Calculated properties

| compound | space group | functional | net magnetization [μB/atom] |
|---|---|---|---|
| CoSn(SO4)2 | P-1 | r²SCAN+U | 0.00 |
| CuGd2KS4 | Cmcm | r²SCAN | 0.00 |